We ran r²SCAN+rVV10 on the ordered Mg₀.₄Cd₀.₂Zn₀.₄Se(100) surface (Imm2) and found that its surface energy is 0.55 J m⁻².
When a (10-11)-oriented surface of Co-Ru compound CoRu₃ (P6₃/mmc) is calculated with DFT (r2SCAN), the surface energy is 2.97 J m⁻².
When the (01-12) surface of La2Sc2O (P-3m1) is calculated with DFT (r2SCAN), the surface energy is 0.69 J m⁻².
We ran r²SCAN+rVV10 on a (133)-oriented surface of Nb-Mo compound Nb₈Mo (Fmmm) and found that its surface energy is 2.58 J m⁻².
We ran DFT (r2SCAN) on the GeN₄Sr₄(13-3) surface (C2/c) (remark: perhaps lowered by a distortion) and found that its surface energy is 0.80 J m⁻².
When a (10-10)-oriented surface of Sc-Ni-Be compound Sc₂Ni₃Be (P6₃/mmc) (spin polarization neglected) is calculated with DFT (r2SCAN), the surface energy is 1.95 J m⁻².
When the (321) surface of Sc12Ni6Si (Im-3) is calculated with DFT (r2SCAN), the surface energy is 1.43 J m⁻².
When the zircon-type AsO₄Tb(100) surface is calculated with DFT (r2SCAN), the surface energy is 0.72 J m⁻².